Crystal & Space group & Functional & Remark & Result \\
\hline
ZrMnPd$_6$ & #123 & r²SCAN & the magnetic order is undecided & max. atomic moment 4.26 μB; saturation magnetization 0.00 T; magnitude of the spin polarisation of the Fermi-level density of states 0.00 %; energetic preference for ferromagnetism over the lowest-lying alternative ordering -2 meV per magnetic atom \\
CuFeRh$_2$O$_5$ & #160 & r2SCAN+U & - & max. atomic moment 3.68 μB; saturation magnetization 0.00 T; energetic preference for ferromagnetism over the lowest-lying alternative ordering -293 meV per magnetic atom \\